Computed values

transition-state theory on rev-vdW-DF2//r2SCAN+rVV10 predicts that the reaction Si2H6(g) → Si2H5* + H* (dissociative adsorption) at the two atoms of one dimer (bare Ge and bare Ge) on H/Si(001)-(2×1), H-covered everywhere but the reaction site (surface supercell of 2.36 nm²) (remark: r2SCAN+rVV10 missed its lab check on barriers) has a log10 of the rate constant of crossing the barrier in s⁻¹ (from the adsorbed state, 800 °C) of 9.9 and a log10 of the rate constant of crossing the barrier in s⁻¹ (from the adsorbed state, 1000 °C) of 10.2. transition-state theory on rev-vdW-DF2//r2SCAN+rVV10 gives the reaction BH2* → BH* + H* (decomposition of an adsorbed fragment; the group's H moves to a surface Si atom that is three or more bonds from its site, and its B atom bonds to a surface Si atom that is two bonds from its site) at neighbouring atoms of two dimers in one row (Si-BH2 and Si-H) on (001)-(2×1) surface of Si, clean away from the reaction site (surface supercell of 2.36 nm²) (remark: r2SCAN+rVV10 missed its lab check on barriers; a state with two lone dangling bonds may have a lower, spin-polarized form; the reference surface isn't in its lowest form; the surface rearranged as it relaxed) a log10 of the rate constant of crossing the barrier in s⁻¹ (400 °C) of 3.5, a log10 of the rate constant of crossing the barrier in s⁻¹ (600 °C) of 5.7, a log10 of the rate constant of crossing the barrier in s⁻¹ (800 °C) of 7.1 and a log10 of the rate constant of crossing the barrier in s⁻¹ (1000 °C) of 8.1. transition-state theory on r2SCAN+rVV10 gives the reaction O-Ru(EtCp)* + H2O → O-Ru(OH)* + EtCpH (co-reactant's ligand exchange; following O-H* + Ru(EtCp)(dmpd) → O-Ru(EtCp)* + Hdmpd; the grafted Ru is bonded to one O and one OH of the surface; dmpd = 2,4-dimethylpentadienyl) on OH-terminated α-cristobalite SiO$_2$(101), 4.9 single SiOH/nm² (surface supercell of 1.63 nm²) (remark: this method missed its lab check on barriers; a lower path may exist; a spin crossing wasn't calculated; the products lie above the transition state) a log10 of the rate constant of crossing the barrier in s⁻¹ (from the adsorbed state, 400 °C) of 5.4.